crystal; symmetry; method; volume per atom [A^3/atom]
Sr6Pt2Au; P-31m; DFT-r2SCAN; 38.9
Cs₂Al₂P₂S; C2/m; r2SCAN+SOC; 28.0